DFT results

Within HSE06, Cu₂MgSiO₄ (C2/m) is found to have a calculated smallest direct gap of 3.153 eV.
Within PBE0, LiZrPdGa (F4̄3m) is found to have a calculated smallest direct gap of 2.278 eV.